Simulation summary

DFT-r2SCAN predicts that Ce2N2Se (space group P-3m1) has a shear modulus of 58.5 GPa and a Young's modulus of 150 GPa.

DFT-r2SCAN predicts that rutile-type PdF$_2$ has a shear modulus of 19.2 GPa and a Young's modulus of 54 GPa.

DFT-r2SCAN gives ZrTiBi (space group I4/mmm) a shear modulus of 26 GPa and a Young's modulus of 72 GPa.

r2SCAN+rVV10 gives BaAl$_2$As$_2$ (space group No. 194) a shear modulus of 39 GPa and a Young's modulus of 95.9 GPa.

r2SCAN+rVV10 gives Rb2TcI6 (space group I4/m) a shear modulus of 5 GPa and a Young's modulus of 13 GPa.

DFT-r2SCAN predicts that Ag$_3$BO$_3$-II has a shear modulus of 16 GPa and a Young's modulus of 44 GPa.

DFT-r2SCAN predicts that CdS$_2$O$_7$ (space group No. 5) has a shear modulus of 19 GPa and a Young's modulus of 51 GPa.

DFT-PBE predicts that VWMn$_2$ (space group No. 225) has a shear modulus of 109 GPa and a Young's modulus of 287 GPa.

DFT-r2SCAN gives Hf$_2$GeH (space group No. 140) a shear modulus of 101 GPa and a Young's modulus of 248 GPa.

r2SCAN+rVV10 gives Tl$_2$Pt$_3$S$_4$ (space group No. 12) a shear modulus of 11.1 GPa and a Young's modulus of 30.6 GPa.

r2SCAN+rVV10 predicts that NaB3O5 (space group Pccn) (no spin) has a shear modulus of 41 GPa and a Young's modulus of 106 GPa.

DFT-PBE gives Na3BS3 (space group R32) a shear modulus of 9 GPa and a Young's modulus of 22 GPa.

DFT-r2SCAN predicts that MgCrN$_2$ (space group No. 194) (no spin) has a shear modulus of 207 GPa and a Young's modulus of 490 GPa.

DFT-r2SCAN predicts that WRuB$_2$ (space group No. 26) has a shear modulus of 120 GPa and a Young's modulus of 322 GPa.

DFT-r2SCAN gives hexagonal YbCu5 (space group P6/mmm) a shear modulus of 46 GPa and a Young's modulus of 122 GPa.

DFT-r2SCAN gives Re$_5$MnB$_2$ (space group No. 38) a shear modulus of 168.2 GPa and a Young's modulus of 432 GPa.